We ran harmonic transition-state theory on r²SCAN+rVV10//rev-vdW-DF2 on cyclo[CCH2CH2CHCHCHCH2CH]_ad + O_ad → cyclo[CCCH2CH2CHCHCHCH2]_ad + OH_ad on the (211) surface of Rh (remark: the same calculation in rev-vdW-DF2 missed its lab check on barriers; the slab's lower magnetic state isn't used) and found that its lg(kf/s⁻¹) at 200 °C, site-normalised, unit coverages is 4.6, its lg(kf/s⁻¹) at 300 °C, site-normalised, unit coverages is 6.1, its lg(kf/s⁻¹) at 400 °C, site-normalised, unit coverages is 7.1 and its log₁₀(k_−1/s⁻¹), reverse step, per site with θ = 1 for each reacting adsorbate, T = 300 °C is -2.0. We ran harmonic transition-state theory on RPBE//rev-vdW-DF2 on the reaction BH2F* → BHF* + H* on Mo(321) and found that its log10 of the rate constant of the forward reaction in s⁻¹ at 200 °C is 12.5, its log10 of the rate constant of the forward reaction in s⁻¹ at 300 °C is 12.6, its log10 of the rate constant of the forward reaction in s⁻¹ at 400 °C is 12.7, its log₁₀(k_−1/s⁻¹), reverse step, per site with θ = 1 for each reacting adsorbate, T = 300 °C is 7.0 and its reactive sticking coefficient at 300 °C (log10) is 0.0. We ran harmonic transition-state theory on RPBE//rev-vdW-DF2 on the dissociation step *RuCl2(CO)2 → *RuCl2(CO) + *CO on the (0001) facet of Ru and found that its log10 of the rate constant of the forward reaction in s⁻¹ at 200 °C is 8.1, its log10 of the rate constant of the forward reaction in s⁻¹ at 300 °C is 9.1, its log10 of the rate constant of the forward reaction in s⁻¹ at 400 °C is 9.7 and its log₁₀(k_−1/s⁻¹), reverse step, per site with θ = 1 for each reacting adsorbate, T = 300 °C is 10.5. We ran harmonic transition-state theory on RPBE//rev-vdW-DF2 on the reaction Co(tmeda)Cl2* + Al(N(CH3)2)2* → Co(tmeda)Cl* + Al(N(CH3)2)2Cl* on Al/Co-terminated CoAl(110) (tmeda: tetramethylethylenediamine) (remark: may include the slab's own magnetism; close to its periodic image, so may depend on the cell's size; only an estimate, as no saddle converged) and found that its lg(kf/s⁻¹) at 200 °C, site-normalised, unit coverages is 0.4, its lg(kf/s⁻¹) at 300 °C, site-normalised, unit coverages is 2.4 and its lg(kf/s⁻¹) at 400 °C, site-normalised, unit coverages is 3.8. We ran harmonic transition-state theory on r²SCAN+rVV10//rev-vdW-DF2 on the carbon-depositing step CH2C* → CH2* + C* on silicon-terminated Mo3Si(110) (remark: the same calculation in rev-vdW-DF2 missed its lab check on barriers) and found that its log10 of the rate constant of the forward reaction in s⁻¹ at 200 °C is -5.5, its log10 of the rate constant of the forward reaction in s⁻¹ at 300 °C is -2.2, its log10 of the rate constant of the forward reaction in s⁻¹ at 400 °C is 0.1 and its log₁₀(k_−1/s⁻¹), reverse step, per site with θ = 1 for each reacting adsorbate, T = 300 °C is 7.2. When the reaction AlH2(EtCp)* → AlH(EtCp)* + H* on Al-terminated RuAl(100) is calculated with harmonic transition-state theory on r²SCAN+rVV10//rev-vdW-DF2 (remark: the same calculation in rev-vdW-DF2 missed its lab check on barriers), the log10 of the rate constant of the forward reaction in s⁻¹ at 200 °C is 0.1, the log10 of the rate constant of the forward reaction in s⁻¹ at 300 °C is 2.4, the log10 of the rate constant of the forward reaction in s⁻¹ at 400 °C is 4.1, the log₁₀(k_−1/s⁻¹), reverse step, per site with θ = 1 for each reacting adsorbate, T = 300 °C is 9.8 and the reactive sticking coefficient at 300 °C (log10) is 0.0. We ran harmonic transition-state theory on optB88-vdW//rev-vdW-DF2 on the surface reaction CH4(a) → CH3(a) + H(a) on the Si termination of hexagonal MoSi2(10-11) (remark: the same calculation in rev-vdW-DF2 missed its lab check on barriers) and found that its log10 of the rate constant of the forward reaction in s⁻¹ at 200 °C is -5.1, its log10 of the rate constant of the forward reaction in s⁻¹ at 300 °C is -2.5, its log10 of the rate constant of the forward reaction in s⁻¹ at 400 °C is -0.6, its log₁₀(k_−1/s⁻¹), reverse step, per site with θ = 1 for each reacting adsorbate, T = 300 °C is -2.7 and its reactive sticking coefficient at 300 °C (log10) is -13.5. We ran harmonic transition-state theory on RPBE//rev-vdW-DF2 on the reaction Hacac* → acac* + H* on Al/Sc-terminated Al3Sc(111) (Hacac: acetylacetone (enol), acac: acetylacetonate) and found that its log10 of the rate constant of the forward reaction in s⁻¹ at 200 °C is 8.1, its log10 of the rate constant of the forward reaction in s⁻¹ at 300 °C is 8.9, its log10 of the rate constant of the forward reaction in s⁻¹ at 400 °C is 9.4, its log₁₀(k_−1/s⁻¹), reverse step, per site with θ = 1 for each reacting adsorbate, T = 300 °C is -3.2 and its reactive sticking coefficient at 300 °C (log10) is -8.5. When AlH(CH3)2Cl* → Al(CH3)2Cl* + H* on the Al-terminated Al3Ta(110) surface is calculated with harmonic transition-state theory on rev-vdW-DF2 (remark: this method missed its lab check on barriers), the log10 of the rate constant of the forward reaction in s⁻¹ at 200 °C is 4.2, the log10 of the rate constant of the forward reaction in s⁻¹ at 300 °C is 5.5, the log10 of the rate constant of the forward reaction in s⁻¹ at 400 °C is 6.5 and the log₁₀(k_−1/s⁻¹), reverse step, per site with θ = 1 for each reacting adsorbate, T = 300 °C is 6.6.